Computed values

AuAg in P6̄m2, hexagonal was studied in PET-OMAD-S (machine-learned potential), where its energy relative to the CuPt type structure equals 5.52 meV/atom.
Within r2SCAN, NiCu in P6̄m2, hexagonal (remark: doubtful: it includes the strain energy of another functional's geometry) is found to have an energy relative to the CuPt type structure of 15.91 meV/atom.
B2 CoFe in Pm3̄m, cubic was studied in LAK (remark: doubtful: it includes the strain energy of another functional's geometry), where its energy relative to the CuPt type structure equals -307.1 meV/atom.
γ-TiAl was studied in PET-OMat-S (machine-learned potential), where its energy relative to the CuPt type structure equals -200.0 meV/atom.